DFT results

LAK on r²SCAN geometries run on MgZnO₂:Sb (space group Pmc2₁) with Sb substituting 6.25% of Zn, [Sb_Zn] = 1.3×10²¹ cm⁻³, chemically ordered alloy, neutral supercell dopants, host r2SCAN lattice constants, m site symmetry, SOC neglected (remark: not checked against measurements; another form is close in energy, and other methods may prefer it; one dopant per cell can't show mixed charge states) finished: number of free electrons per dopant atom = 1
LAK on r²SCAN geometries run on MgZnO2 (Pmc21) with Al on 6.25% of the Mg sites (1.3×10²¹ cm⁻³), ordered alloy, periodic array of neutral dopants, at the undoped r2SCAN lattice, no spin-orbit coupling (remark: not checked against measurements) finished: number of free electrons per dopant atom = 1
r²SCAN on r²SCAN+rVV10 geometries run on Br-doped γ-InSe (space group R3m), 3.12% Br on the Se sublattice, 5.3×10²⁰ cm⁻³, bulk layered crystal, ordered array of neutral dopants, site bonded to 3 In in the upper half of its layer (along z), undoped r2SCAN+rVV10 lattice, site symmetry 3m, no SOC (remark: not checked against measurements; another form is close in energy, and other methods may prefer it) finished: number of free electrons per dopant atom = 1
TASK on r²SCAN geometries run on Zn₂SnO₄ (P₄₁₂₂) with 3.12% of the O sites occupied by F (1.5×10²¹ cm⁻³), ordered neutral dopants, site coordinated by 3 Zn + 1 Sn, undoped-host r2SCAN lattice, point symmetry 1, no SOC (remark: not checked against measurements; another form is close in energy, and other methods may prefer it) finished: number of free electrons per dopant atom = 1
HSE06 on r²SCAN geometries run on InN (P63mc) with C on 2.78% of the In sites (8.9×10²⁰ cm⁻³), periodic array of neutral dopants, at the undoped r2SCAN lattice, site symmetry m, no spin-orbit coupling (remark: not checked against measurements) finished: number of free electrons per dopant atom = 1, calculated band gap Eg of the undoped host = 0.660 eV
r²SCAN run on cubic SrTiO₃ (Pm-3m) doped with F on 1.23% of the O sites (6.2×10²⁰ cm⁻³), regularly spaced neutral dopants, constrained to the pristine r2SCAN cell, no SO coupling (remark: not checked against measurements; forms that distort the whole host were lower) finished: number of free electrons per dopant atom = 1
HSE06 on r²SCAN geometries run on SiC (polytype 3C, space group F-43m, dopant Se, C-site dopant occupancy 3.12%, concentration 1.5×10²¹ cm⁻³), regularly spaced neutral dopants, constrained to the pristine r2SCAN cell, no SO coupling (remark: not checked against measurements) finished: number of free electrons per dopant atom = 2, calculated band gap Eg of the undoped host = 2.223 eV
HSE06 on r²SCAN geometries run on Ia-3 In₂O₃ with 9.5×10²⁰ Nb atoms/cm³ occupying 3.12% of the In positions, neutral dopant in a periodic supercell, site coordinated by 6 O, undoped r2SCAN lattice parameters, site symmetry 2, without SOC (remark: not checked against measurements; another form is close in energy, and other methods may prefer it; one dopant per cell can't show mixed charge states) finished: number of free electrons per dopant atom = 2